Computed values

Nb_4 cluster on α-cristobalite SiO2(101) with 4.9 single silanols per nm², lowest-energy structure found, unreacted with the surface by HSE06+D3(BJ)//r2SCAN+rVV10 (remark: the same calculation in r2SCAN+rVV10 missed its lab check; may include a change of the surface itself; rests on an intact structure that is metastable against reacting with the surface; a lower structure may have been missed) => binding energy per atom against isolated adatoms (positive if bound) 2.40 eV, binding energy per atom against free atoms (positive if bound) 3.46 eV, energy to split into adsorbed clusters of 2 and 2 atoms 3.65 eV
Fe_4/1T-HfS2 (monolayer), lowest-energy structure found, unreacted with the surface by HSE06+D3(BJ)//r2SCAN+rVV10 (remark: the same calculation in r2SCAN+rVV10 missed its lab check) => binding energy per atom against isolated adatoms (positive if bound) -0.42 eV, binding energy per atom against free atoms (positive if bound) 2.21 eV
Zn_4 on the Ru(0001) surface with θ_H = 1 ML in fcc hollows, lowest-energy structure found, unreacted with the surface by GGA-PBEsol (remark: the same calculation in r2SCAN+rVV10 missed its lab check; a larger cell may hold a lower, longer shape) => binding energy per atom against isolated adatoms (positive if bound) 0.47 eV, energy to detach one atom as an isolated adatom 0.53 eV, energy per atom relative to the bulk metal 0.42 eV, binding energy per atom against free atoms (positive if bound) 1.16 eV
a 6-atom Fe cluster on TiN(111), with a full layer of O in the places of the next N, lowest form found, unreacted with the surface by RPBE (remark: the same calculation in r2SCAN+rVV10 missed its lab check; an idealized termination) => binding energy per atom against isolated adatoms (positive if bound) 0.41 eV, energy per atom relative to the bulk metal 1.56 eV, binding energy per atom against free atoms (positive if bound) 2.71 eV, energy to split into adsorbed clusters of 4 and 2 atoms 1.91 eV
6-atom antimony cluster supported on β-Si3N4(10-10) bearing 4.5 NH2 and 4.5 NH per square nanometre, lowest-energy structure found, unreacted with the surface by HSE06+D3(BJ)//r2SCAN+rVV10 (remark: the same calculation in r2SCAN+rVV10 missed its lab check) => binding energy per atom against isolated adatoms (positive if bound) 1.91 eV, binding energy per atom against free atoms (positive if bound) 2.50 eV, energy to split into adsorbed clusters of 4 and 2 atoms 0.87 eV
Co_2 on Mo(110)-(2×1)-O (0.5 ML, threefold hollow sites), lowest-energy configuration found, surface reaction allowed by RPBE (remark: the same calculation in r2SCAN+rVV10 missed its lab check; it reacts with the surface, and a lower structure may well be missing) => binding energy per atom against isolated adatoms (positive if bound) 0.11 eV, energy per atom relative to the bulk metal 1.41 eV, binding energy per atom against free atoms (positive if bound) 2.95 eV
cluster of 3 Ru atoms on the bare GaAs(110) surface, lowest-energy configuration found, surface reaction allowed by r2SCAN+rVV10 (remark: this method missed its lab check; an atom lies within the surface; it reacts with the surface, and a lower structure may well be missing) => binding energy per atom against isolated adatoms (positive if bound) 0.99 eV
W_5 cluster on hydroxylated α-Al2O3(0001) with 15.3 bridging OH groups per nm², lowest-energy structure found, unreacted with the surface by rev-vdW-DF2 (remark: the same calculation in r2SCAN+rVV10 missed its lab check; the intact adatom is only metastable; rests on an intact structure that is metastable against reacting with the surface) => binding energy per atom against isolated adatoms (positive if bound) 3.99 eV
cluster of 5 Ni atoms on the bare TaC(100) surface, lowest-energy structure found, unreacted with the surface by RPBE (remark: the same calculation in r2SCAN+rVV10 missed its lab check) => binding energy per atom against isolated adatoms (positive if bound) 0.66 eV, energy to detach one atom as an isolated adatom 0.62 eV, energy per atom relative to the bulk metal 0.48 eV, binding energy per atom against free atoms (positive if bound) 3.65 eV, energy to split into adsorbed clusters of 3 and 2 atoms 0.70 eV
a 3-atom Sn cluster on bare ZrN(100), lowest form found, unreacted with the surface by RPBE (remark: the same calculation in r2SCAN+rVV10 missed its lab check) => binding energy per atom against isolated adatoms (positive if bound) -0.08 eV, energy to detach one atom as an isolated adatom -0.13 eV, binding energy per atom against free atoms (positive if bound) 2.77 eV
Rh_2/θ-TaN(0001):NH (1 ML, on the next N sites), lowest-energy structure found, unreacted with the surface by RPBE (remark: the same calculation in r2SCAN+rVV10 missed its lab check; a much lower form counts as reacted only by a slightly stretched bond; the intact adatom is only metastable; rests on an intact structure that is metastable against reacting with the surface; an idealized termination) => binding energy per atom against isolated adatoms (positive if bound) 0.74 eV, energy to detach one atom as an isolated adatom 1.48 eV
adsorbed Bi cluster of size n = 3 on Ir(111), lowest-energy structure found, unreacted with the surface by r2SCAN+rVV10 (remark: this method missed its lab check) => binding energy per atom against isolated adatoms (positive if bound) -0.10 eV, energy to detach one atom as an isolated adatom -0.20 eV, binding energy per atom against free atoms (positive if bound) 4.29 eV